According to ωB97M-V/SMD//B3LYP-D4 with no outer waters, aqueous [Zr(OH)2(H2O)6]²⁺ (dodecahedral, singlet) has a Zr–OH Wiberg bond index (min) of 0.87, a maximum Zr–OH Wiberg bond index of 0.89, a lowest Zr–OH2 Wiberg bond index of 0.27 and a largest Zr–O(water) Wiberg bond index of 0.33.